| Compound | Space group | Theory | Result |
|---|---|---|---|
| monoclinic NiH4I2O10·6H2O | P2_1/c, No. 14 | r²SCAN+rVV10 | field gradient Vzz (Ni) 1.43 ×10²¹ V/m²; field gradient's asymmetry (Ni) 0.28; quadrupole coupling size (Ni) 5.59 MHz; highest NQR line (Ni) 2.83 MHz; field gradient Vzz (I) -10.9 ×10²¹ V/m²; field gradient's asymmetry (I) 0.68 |
| ScRhIrZn | Pmmm | r2SCAN | field gradient Vzz (Sc) 1.35 ×10²¹ V/m²; field gradient's asymmetry (Sc) 0.90; quadrupole coupling size (Sc) 7.16 MHz; highest NQR line (Sc) 1.40 MHz; field gradient Vzz (Rh) -8.83 ×10²¹ V/m²; field gradient's asymmetry (Rh) 0.48 |